Calculated properties

Crystal; Space group; System; Theory; Remark; Result
H₂S on Si-H-terminated α-cristobalite SiO₂(101) (4.9 Si-H per nm²); -; 0.61 intact molecules per nm²; r2SCAN+rVV10; -; "net Bader charge on the adsorbate 0.01 e; vacuum level shift on adsorption 0.18 eV"
isolated system of one neutral vanadium atom and one neutral bromine atom; -; lowest state found, referenced to the free atoms; scalar-relativistic ωB97M-V; not checked against measurements; "interaction energy (1.2 Å apart) 49.24 eV; interaction energy (1.3 Å apart) 31.29 eV; interaction energy (1.4 Å apart) 19.49 eV; interaction energy (1.5 Å apart) 11.58 eV; interaction energy (1.6 Å apart) 6.259 eV; interaction energy (1.8 Å apart) 0.277 eV"
amorphous InGaZnO4; -; "interstitial H (charge 0; with a neutral H atom or a hole on O)"; HSE06 on r2SCAN geometries; "not checked against measurements; a learned potential made the glass; such forms are almost never the stable ones; some sites aren't minima in HSE06; most sites ionize in HSE06"; "standard deviation of the whole ESR pattern from In, Ga and H hyperfine splittings (mean over 17 sites) 21.0 mT; standard deviation of the whole ESR pattern from In, Ga and H hyperfine splittings (lowest of 17 sites) 11.4 mT; standard deviation of the whole ESR pattern from In, Ga and H hyperfine splittings (highest of 17 sites) 32.9 mT; scatter (1σ) of the standard deviation of the whole ESR pattern from In, Ga and H hyperfine splittings (over 17 sites) 4.7 mT"
aqueous-phase ligand exchange [Cu(C₂H₃O₂)(H₂O)] + C₂H₃O₂⁻ ⇌ [Cu(C₂H₃O₂)₂]⁻ + H₂O; -; ligand, in any protonation state: acetate; r2SCAN-D4/SMD//B3LYP-D4 with no outer waters; "the same calculation in ωB97M-V/SMD missed its lab check; the method's mean absolute error on like measurements is 8.8 log units"; log10 of the binding constant at 25 °C 6.5
aqueous oxidation of the Ge-H bond of GeH(GeH3)2-H (a cluster model of germanium) by H2O2 with NH3; -; 3 extra waters included explicitly, relative to the preassociated etchant at 1 M, single-step oxidation path; ωB97M-V/SMD//B3LYP-D4; "this method missed its lab check; B3LYP-D4 and ωB97M-V disagree, so the saddle may be misplaced; probably too high, as this functional overestimates saddles with a long O-O bond; ωB97M-V's barriers for Ge and SiGe are far above those from measured etch rates"; "gas-phase electronic part of the Gibbs energy barrier at 25 °C 136.5 kJ/mol; continuum solvation part of the Gibbs energy barrier at 25 °C -35.0 kJ/mol; zero-point part of the Gibbs energy barrier at 25 °C -2.2 kJ/mol; thermal enthalpy part of the Gibbs energy barrier at 25 °C 0.6 kJ/mol; entropic (-TΔS) part of the Gibbs energy barrier at 25 °C 54.8 kJ/mol"
amorphous InGaO_x (In/Ga = 1/1); -; "O atom (bonded to 3 In; to 3 In and 1 Ga without the defect; 3.00 Å from the defect) at an O vacancy (charge +2; the missing O was bonded to 2 In and 1 Ga; nearest metals Ga at 2.5 Å, In at 2.5 Å, In at 2.6 Å, Ga at 2.7 Å and In at 3.4 Å)"; DFT-r2SCAN; "not checked against measurements; a learned potential made the glass; without the cell's charged background, about 0.2 eV higher per unit of positive charge; with the core hole its sign may differ"; "initial-state O 1s binding-energy shift (relative to its element's mean in the defect-free film) -0.22 eV; initial-state O 1s binding-energy shift (relative to the same atom without the defect) -0.27 eV"
clean Rh(111); -; O atom (bonded to C and Al, and to Rh of the surface) of intact adsorbed AlMe2(OiPr), adsorption density 1.01 nm⁻²; r2SCAN+rVV10; "partly dissociated, with a bond stretched by over 18%; at best metastable, as a reacted form is lower"; "bond length O-C 1.43 Å; bond length O-Al 1.78 Å; bond length O-Rh (to the surface) 2.12 Å; height above the adsorbate-free surface's top heavy atom 2.2 Å"
diamond (carbon); -; magnesium on a lattice site, charge -1, spin 1/2, about C3v symmetry, nucleus: C with 4 C at 1.52 to 1.55 Å, 2.29 Å from the atom with the most spin, mean of 3 alike; DFT-HSE06; -; "principal ¹³C hyperfine value (smallest in size) 28.9 MHz; principal ¹³C hyperfine value (middle in size) 29.3 MHz; principal ¹³C hyperfine value (largest in size) 46.1 MHz; core-polarization part of the isotropic ¹³C hyperfine coupling -5.28 MHz"
Σ37 (610)[001] symmetric tilt grain boundary in rock-salt MgO; -; -; DFT-HSE06; not checked against measurements; grain boundary energy 1.544 J/m²
Hf₅Sn₃; P6₃/mcm; r2SCAN lattice parameters and atomic positions; DFT-r2SCAN; -; "product ρλ of resistivity and mean free path (constant mean free path, along a) 35.8 ×10⁻¹⁶ Ω m²; product ρλ of resistivity and mean free path (constant mean free path, along c) 18.0 ×10⁻¹⁶ Ω m²; product ρλ of resistivity and mean free path (constant mean free path, from the conductivity's mean over directions) 26.9 ×10⁻¹⁶ Ω m²"
PtCu3; Pm-3m; (110) top surface, current in that plane and perpendicular to [001], single crystal with fully diffuse surfaces; r2SCAN + a Boltzmann size-effect model; "not checked against measurements; its bulk resistivity comes from a calculation that missed its lab check"; "thin-film resistivity at 295 K (5 nm thick) 15.5 μΩ cm; thin-film resistivity at 295 K (10 nm thick) 9.37 μΩ cm; thin-film resistivity at 295 K (20 nm thick) 6.19 μΩ cm"
the reaction SiH2F2* → SiH2F* + F* on Mo(110); -; -; optB88-vdW//rev-vdW-DF2; "the same calculation in rev-vdW-DF2 missed its lab check; it probably has a faster way to split"; "activation barrier from the adsorbed reactant 0.51 eV; energy of the transition state relative to the gas-phase reactant -1.46 eV"
an O vacancy near the interface of amorphous HfO2 on amorphous InGa3Zn2O8; -; 1.7 Å into the amorphous InGa3Zn2O8 from interface 2, at a site bonded to 2 Ga + 1 In + 1 Zn; DFT-HSE06; "one site in one model; one charge is only metastable; the glass itself may hold the carrier; a nearby site is lower; a lower state of another sort isn't counted; not converged with the cell's size; a lower structure may be missing; this method missed its lab check"; "transition level above valence band of amorphous InGa3Zn2O8 (+2/+1) 3.54 eV; transition level below conduction band of amorphous InGa3Zn2O8 (+2/+1) -0.68 eV; transition level above valence band of amorphous HfO2 (+2/+1) 3.42 eV; transition level below conduction band of amorphous HfO2 (+2/+1) 2.13 eV"
otherwise H-covered 4H-SiC(000-1); -; "reaction N2(g) → N2* (addition to dangling bonds; one N atom bonds to each site) at two neighbouring top atoms (bare C and bare C), 0.98 nm² cell"; rev-vdW-DF2//r2SCAN+rVV10; "r2SCAN+rVV10 missed its lab check on barriers; a spin crossing wasn't calculated; its electronic state is in doubt"; "activation barrier (from the adsorbed state) 0.43 eV; transition-state energy (relative to the separated reactants) 0.32 eV; reverse barrier (from an intermediate) 0.75 eV; overall barrier (largest rise from any state to a later one) 0.43 eV"
hexagonal gallium nitride; -; nickel-on-gallium substitution, charge -1, spin 1, about C1 symmetry, nucleus: N with 3 Ga at 1.91 Å and 1 Ni at 2.02 Å, 2.02 Å from the atom with the most spin; r2SCAN on HSE06 geometries; in a test radical the isotropic part was over 25% off the all-electron value; "isotropic ¹⁴N hyperfine coupling a 11.1 MHz; axial ¹⁴N hyperfine coupling b (A∥ = a + 2b) 2.24 MHz"
gaseous InMe2(NH3); -; name: amminedimethylindium; binary-encounter-Bethe (BEB) theory on Hartree-Fock orbitals with an ωB97M-V threshold; not checked against measurements; "peak total electron-impact ionization cross section 14.1 Å²; electron energy at the peak of the ionization cross section 70 eV"